Computed values

We ran DFT-HSE06 on Y on Hf's site in monoclinic HfO2 [P21/c] (charge +1, spin 1, about C1 symmetry, nucleus: Hf with 7 O at 2.04 to 2.22 Å, 2.14 Å from the atom with the most spin) (remark: a lower, rearranged state exists; the isotropic part lacks core polarization) and found that its hafnium-177 hyperfine interaction tensor eigenvalue closest to zero is -8.53 MHz, its hafnium-177 hyperfine interaction tensor eigenvalue with the middle absolute value is -9.06 MHz and its hafnium-177 hyperfine interaction tensor eigenvalue farthest from zero is -9.99 MHz.